Zr2Sc16As6P9S3 (P-1, No. 2), mid pair by r²SCAN -> mean density of states in a window of roughly ±0.4 eV centred on EF 0.245 states/eV per atom, defect–defect interaction energy (negative if attractive) -0.021 eV
Ir3Ni (Pmmm, No. 47), neutral Ni antisite on the Ir site (next to 10 Ir and 2 Ni), cell size N_atoms = 32 by PBEsol -> mean density of states in a window of roughly ±0.4 eV centred on EF 1.216 states/eV per atom
HfFe5 (F-43m, No. 216), Hf-site Zr, 1 of 4 replaced by PBEsol -> mean density of states in a window of roughly ±0.4 eV centred on EF 0.933 states/eV per atom, spin polarisation near the Fermi level -24.53 %, total spin moment ms of the cell 40.05 μ_B, largest single-site spin moment (m_max) 2.829 μ_B
NbIr (P4/mmm), Mo substituting for Nb, 1 in 16 by r²SCAN -> mean density of states in a window of roughly ±0.4 eV centred on EF 0.744 states/eV per atom
LaYSbTe (R3m), Mn substituting for Sb, 1 in 7 by r²SCAN -> mean density of states in a window of roughly ±0.4 eV centred on EF 0.477 states/eV per atom
Nb3Si2 (P4/mbm, No. 127), Si-site Rh, 1 of 12 replaced by r2SCAN+SOC -> mean density of states in a window of roughly ±0.4 eV centred on EF 0.476 states/eV per atom
SrMg3Cu8 (P3m1, No. 156), Mg-site Cd (next to 12 Cu and 4 Mg), 1 of 9 replaced by HSE06 -> mean density of states in a window of roughly ±0.4 eV centred on EF 0.279 states/eV per atom
U2Co2In (P4/mbm, No. 127), In-site Zn, 25% Zn doping by PBEsol -> mean density of states in a window of roughly ±0.4 eV centred on EF 1.868 states/eV per atom
ZrTa3C4 (Pmmm), neutral Ta vacancy (site 2 of 2), 32-atom cell by r²SCAN -> mean density of states in a window of roughly ±0.4 eV centred on EF 0.238 states/eV per atom
Ti5Mo3 (Pmm2, No. 25) by r2SCAN+SOC -> mean density of states in a window of roughly ±0.4 eV centred on EF 1.346 states/eV per atom
Sc10Ga3Sb3 (P-62m, No. 189), neutral Sc antisite on the Sb site, cell size N_atoms = 32 by LDA -> mean density of states in a window of roughly ±0.4 eV centred on EF 0.979 states/eV per atom
TaW3N4 (Pmm2, No. 25), W-site Sb (site 2 of 3), 1 of 12 replaced by HSEsol -> mean density of states in a window of roughly ±0.4 eV centred on EF 0.240 states/eV per atom
V3CrMn (C2/c, No. 15), Mn-site Re, 1 of 6 replaced by PBEsol -> mean density of states in a window of roughly ±0.4 eV centred on EF 0.771 states/eV per atom
Ba2ZnAl7 (P-4m2, No. 115) by r²SCAN -> mean density of states in a window of roughly ±0.4 eV centred on EF 0.282 states/eV per atom
Ti3InS6 (P-3m1, No. 164), neutral vacancy on the S sublattice (site 2 of 3), cell size N_atoms = 30 by HSE06 -> mean density of states in a window of roughly ±0.4 eV centred on EF 0.425 states/eV per atom
SrPt3P (C2/m, No. 12) by BEEF-vdW -> mean density of states in a window of roughly ±0.4 eV centred on EF 0.401 states/eV per atom